Calculated properties

Task: estimate the DFT-r2SCAN result for oxygen vacancy, amorphous InGaZnO4, 3 K/ps cooling (E_F = E_CBM, μ = ½E(O2)) (remark: a learned potential made the glass; not checked against measurements).
Answer: standard deviation over sites of the formation energy (charge +2) 0.78 eV